First-principles data

| Compound | Symmetry | Case | Functional | r_min(Re–Te), charge state q = +1 [Å] | off-centre displacement of the Re atom at charge +1 [Å] | r_min(Re–Te), charge state q = 0 [Å] | off-centre displacement of the Re atom at charge 0 [Å] | r_min(Re–Te), charge state q = -1 [Å] | off-centre displacement of the Re atom at charge -1 [Å] |
|---|---|---|---|---|---|---|---|---|---|
| rhombohedral Sb2Te3 | R-3m, No. 166 | point defect Re_{Sb} | r2SCAN+rVV10 | 2.74 | 0.25 | 2.69 | 0.22 | 2.67 | 0.19 |